Simulation summary

C22H27Cl2NPb (#5) / r2SCAN+rVV10 / C46: -0.3 GPa
Al2Rh3Sc (#123) / r2SCAN / average volume of scandium atoms by Bader partitioning: 9.6 Å3 / average volume of rhodium atoms by Bader partitioning: 21.6 Å3 / average volume of aluminum atoms by Bader partitioning: 5.7 Å3
Zn4AuMg (#216) / r2SCAN / volume: 15.2 Å³/atom
Nb2Pd8Pt (C2/m) / r2SCAN / volume: 15.3 Å³/atom
AuCuSe3S (#11) / r2SCAN shifted to the HSE06 gap / computed absorption threshold measured from the band-gap energy: 0.74 eV / direct absorption onset at α = 10 μm⁻¹: 1.59 eV / optical absorption coefficient for vertical transitions at a wavelength of 589 nm: 57 per μm / ideal PCE at 0.5 μm absorber thickness (direct transitions only): 9.3 %
Th2BeBaN4 (#63) / r2SCAN / average volume of barium atoms by Bader partitioning: 24.6 Å3 / average volume of beryllium atoms by Bader partitioning: 2.0 Å3 / average volume of thorium atoms by Bader partitioning: 19.1 Å3 / average volume of nitrogen atoms by Bader partitioning: 17.1 Å3
AgPt2PdSc4 (#166) / r2SCAN / n(Ag 4d) per atom summed over filled states: 9.7 / centroid of the occupied Ag 4d PDOS (EF = 0): -5.67 eV
SnInCu2La (#129) / r2SCAN / bare Drude plasma energy: 4.88 eV / lowest principal unscreened plasma frequency: 4.33 eV / lowest plasmon frequency: 12.76 eV / solar-weighted absorptance of an optically thick sample: 43 % / luminous transmittance of a 10 nm thick film: 30 % / spectral extent of optical hyperbolicity: 0.00 eV
Pa2TlK3Se6 (#12) / r2SCAN+rVV10 / electron effective mass: 13.00 m_0
MgCu6La4S10 (#2) / r2SCAN / occupied S 3p band centre relative to the VBM: -3.43 eV
ZrSc3Si8 (#25) / r2SCAN / closest Si–Si contact distance: 2.35 Å / first-neighbor distance r(Sc–Si): 2.71 Å / first-neighbor distance r(Zr–Si): 2.74 Å
RhTi4C2S (#187) / r2SCAN / n(Ti 3d) per atom summed over filled states: 2.8 / centroid of the occupied Ti 3d PDOS (EF = 0): -2.94 eV / n(Rh 4d) per atom summed over filled states: 8.4 / centroid of the occupied Rh 4d PDOS (EF = 0): -2.72 eV / n(C 2p) per atom summed over filled states: 3.4 / centroid of the occupied C 2p PDOS (EF = 0): -3.65 eV
Au2YSi (#62) / r2SCAN / interband imaginary permittivity ε″ at 0.5 eV: 26 / interband imaginary permittivity ε″ at 0.75 eV: 21 / interband imaginary permittivity ε″ at 1 eV: 19 / interband imaginary permittivity ε″ at 1.25 eV: 23 / interband imaginary permittivity ε″ at 1.5 eV: 23 / interband imaginary permittivity ε″ at 2 eV: 21
TlWOCl4 (C2/m) / r2SCAN+U+rVV10 / magnitude of e²qQ/h at the O site: 0.865 MHz / highest nuclear quadrupole resonance frequency of oxygen: 0.257 MHz
CaC6 (#166) / r2SCAN / main component Vzz of the EFG tensor at Ca: -3.82 ×10²¹ V/m² / electric field gradient asymmetry η at the calcium nucleus: 0.00 / magnitude of e²qQ/h at the Ca site: 3.77 MHz / highest nuclear quadrupole resonance frequency of calcium: 0.808 MHz / main component Vzz of the EFG tensor at C: 0.37 ×10²¹ V/m² / electric field gradient asymmetry η at the carbon nucleus: 0.19
Ag2RhY3 (#164) / r2SCAN / real part of the dielectric function at 633 nm: -3.6 / dielectric loss factor ε″ at 633 nm wavelength: 8.0